Computed values

[AM05] LiSrSbS₃ [P2₁/c], point defect Ni_Li, 1 in 4: net spin moment of the cell = 1.002 μB, largest spin moment on one atom = 0.752 μB
[r²SCAN] cubic strontium hafnium oxide, point defect Oᵢ×, 40-atom cell: net spin moment of the cell = 2 μB, largest spin moment on one atom = 0.942 μB
[PBEsol] Y₂Sc₂AlN₅ [R3m], point defect C_N (next to 3 Al and 3 Y), 6.67% C (remark: doubtful): net spin moment of the cell = 0.939 μB
[PBE] α-gallium(III) fluoride, point defect V_Ga×, 32-atom cell: net spin moment of the cell = 3 μB, largest spin moment on one atom = 0.369 μB
[PBE] ScGa2AlN4 [P-42m], neutral Al vacancy, 32-atom cell: net spin moment of the cell = 3 μB, largest spin moment on one atom = 0.414 μB
[PBEsol] zinc-blende aluminium antimonide, point defect V_Sb×, 32-atom cell (remark: doubtful): net spin moment of the cell = 0.332 μB, largest spin moment on one atom = 0.014 μB
[r²SCAN] ordered AlAs₀.₅P₀.₅ [P3m1], point defect V_Al× (next to 1 As and 3 P), 32-atom cell (remark: doubtful: the moment doesn't fit the electron count, so bands are partly filled on this k-mesh): net spin moment of the cell = 1.727 μB, largest spin moment on one atom = 0.235 μB
[PBE] Sc₂GaAlO₆ [R3], point defect Ge_Ga, 1 in 4: net spin moment of the cell = 0.998 μB, largest spin moment on one atom = 0.302 μB
[PBE] β-Y2Si2O7 [C2/m], Ga substituting for Si, 25% Ga: net spin moment of the cell = 0.999 μB, largest spin moment on one atom = 0.223 μB
[r²SCAN+rVV10] CdZnSiO₄ [I2₁2₁2₁], point defect V_Cd×, 28-atom cell: net spin moment of the cell = 2 μB, largest spin moment on one atom = 0.221 μB
[PBEsol+D3] La₂NCl₃ [Ibam], point defect Nᵢ×, 24-atom cell: net spin moment of the cell = 1 μB, largest spin moment on one atom = 0.395 μB
[PBE] Cd₄Mg₂S₅Te [P3m1], point defect Cd_Te×, 48-atom cell (remark: doubtful): net spin moment of the cell = 0.222 μB, largest spin moment on one atom = 0.014 μB
[PBE+D3] CdO [Fm-3m], N substituting for O, 1 in 16: net spin moment of the cell = 0.902 μB, largest spin moment on one atom = 0.402 μB
[PBE] Hf2ZrTiO8 [I-4], La substituting for Zr, 1 in 4 (remark: doubtful: the moment doesn't fit the electron count, so bands are partly filled on this k-mesh): net spin moment of the cell = 0.599 μB, largest spin moment on one atom = 0.034 μB
[PBE] boron nitride (BN) [P6̄m2], point defect Nᵢ×, 36-atom cell: net spin moment of the cell = 0.999 μB, largest spin moment on one atom = 0.202 μB
[AM05] Li₄PbSe₂I₂ [P4/mmm], point defect Sb_Se, 12.5% Sb: net spin moment of the cell = 0.995 μB, largest spin moment on one atom = 0.204 μB
[mBJ] Zr₃SiO₈ [Cmmm], point defect Bi_Zr (site 2 of 2), 1 in 6: net spin moment of the cell = 0.933 μB, largest spin moment on one atom = 0.142 μB
[PBEsol] palladium(IV) fluoride (PdF₄) [I4₁md], point defect Co_Pd, 1 in 6: net spin moment of the cell = 1 μB, largest spin moment on one atom = 0.619 μB
[PBE] Al3P2As [P3m1], Te substituting for As, 1 in 4 (remark: doubtful): net spin moment of the cell = 0.111 μB, largest spin moment on one atom = 0.002 μB
[HSE06+D3(BJ)] Ba₂TiRuO₆ [Fm3̄m], point defect Zr_Ti, 1 in 4: net spin moment of the cell = 8 μB, largest spin moment on one atom = 1.319 μB
[WC] GeSb2Te4, neutral Ge vacancy in a sheet, 28-atom cell (remark: doubtful): net spin moment of the cell = 0.032 μB
[AM05] ordered MgS₀.₂₅Te₀.₇₅ [P3m1], point defect Hᵢ×, 32-atom cell: net spin moment of the cell = 1 μB, largest spin moment on one atom = 0.420 μB
[r²SCAN] aluminium trichloride (AlCl₃), point defect V_Cl× in a sheet, 32-atom cell: net spin moment of the cell = 1 μB, largest spin moment on one atom = 0.092 μB
[PBEsol] RbBF4 [Cmcm], neutral Rb vacancy, 36-atom cell: net spin moment of the cell = 1 μB, largest spin moment on one atom = 0.083 μB
[PBEsol] aluminium orthophosphate (AlPO₄) [I4̄], point defect Pb_Al, under -1% of biaxial strain in the (001) plane, 1 in 8: net spin moment of the cell = 1 μB, largest spin moment on one atom = 0.123 μB
[HSEsol] half-Heusler lithium zinc phosphide, point defect P_Zn×, 24-atom cell (remark: doubtful): net spin moment of the cell = 0.250 μB, largest spin moment on one atom = 0.064 μB
[PBEsol] W₃S₅Se, point defect V_W× (next to 4 S and 2 Se) in a sheet, 27-atom cell (remark: doubtful: the moment doesn't fit the electron count, so bands are partly filled on this k-mesh): net spin moment of the cell = 1.537 μB, largest spin moment on one atom = 0.154 μB
[r²SCAN] boron monoarsenide (BAs), point defect V_As× in a sheet, 32-atom cell: net spin moment of the cell = 1 μB
[PBE] ZrSiC₂ [P3m1], point defect V_C× (site 3 of 6), 36-atom cell (remark: doubtful: the moment doesn't fit the electron count, so bands are partly filled on this k-mesh): net spin moment of the cell = 0.875 μB, largest spin moment on one atom = 0.046 μB
[PBE] LuFeGaO₄ [R3m], point defect Fe_Lu×, 28-atom cell: net spin moment of the cell = 21.01 μB, largest spin moment on one atom = 3.676 μB
[r²SCAN] 4H-germanium, point defect Geᵢ×, 32-atom cell (remark: doubtful: the moment doesn't fit the electron count, so bands are partly filled on this k-mesh): net spin moment of the cell = 0.655 μB, largest spin moment on one atom = 0.116 μB
[LAK] cobalt rhodium oxide (CoRh₂O₄) [I4₁/amd], point defect Sb_Co, 1 in 4 (remark: doubtful: the moment doesn't fit the electron count, so bands are partly filled on this k-mesh): net spin moment of the cell = 2.796 μB, largest spin moment on one atom = 2.609 μB